Simulation summary

At the r2SCAN level, NiRh18Zn10B8 [P4/mbm, #127] shows an average QTAIM charge of Ni of 0.17 e, an average QTAIM charge of Rh of -0.37 e, an average QTAIM charge of Zn of 0.55 e and an average QTAIM charge of B of 0.11 e.

According to r2SCAN, ordered ZrSb0.5As0.5 [P6_3/mmc, #194] has an average QTAIM charge of Zr of 1.55 e, an average QTAIM charge of Sb of -1.32 e and an average QTAIM charge of As of -1.78 e.

At the r2SCAN level, CaMg3Pt2 [C2/m, #12] shows an average QTAIM charge of Ca of 1.43 e, an average QTAIM charge of Mg of 1.48 e and an average QTAIM charge of Pt of -2.94 e.

According to r2SCAN+rVV10, Sn2AsSe4 [Cc] has an average QTAIM charge of Sn of 1.05 e, an average QTAIM charge of As of 0.57 e and an average QTAIM charge of Se of -0.67 e.

According to r2SCAN, Np2Pd2In [P4/mbm, #127] has an average QTAIM charge of Np of 1.35 e, an average QTAIM charge of Pd of -1.16 e and an average QTAIM charge of In of -0.38 e.

According to r2SCAN, Sr2Rh4IrSb3 [P-4m2, #115] has an average QTAIM charge of Sr of 1.42 e, an average QTAIM charge of Rh of -0.64 e, an average QTAIM charge of Ir of -0.56 e and an average QTAIM charge of Sb of 0.10 e.

At the r2SCAN level, Y2Zr [I4/mmm, #139] shows an average QTAIM charge of Y of 0.67 e and an average QTAIM charge of Zr of -1.33 e.

According to r2SCAN, Y2AlSiC [P2_1/m, #11] has an average QTAIM charge of Y of 1.72 e, an average QTAIM charge of Al of 1.56 e, an average QTAIM charge of Si of -2.44 e and an average QTAIM charge of C of -2.57 e.

At the r2SCAN level, CaAuSi [Pnma, #62] shows an average QTAIM charge of Ca of 1.40 e, an average QTAIM charge of Au of -1.28 e and an average QTAIM charge of Si of -0.12 e.

At the r2SCAN level, LaAg3Al2 [P6/mmm, #191] shows an average QTAIM charge of La of 1.45 e, an average QTAIM charge of Ag of -1.10 e and an average QTAIM charge of Al of 0.93 e.

At the r2SCAN level, NaAcOsO6 [P312] shows an average QTAIM charge of Na of 0.88 e, an average QTAIM charge of Ac of 2.42 e, an average QTAIM charge of Os of 3.02 e and an average QTAIM charge of O of -1.05 e.

According to r2SCAN, Zr4Rh3Au [Imm2, #44] has an average QTAIM charge of Zr of 1.63 e, an average QTAIM charge of Rh of -1.64 e and an average QTAIM charge of Au of -1.57 e.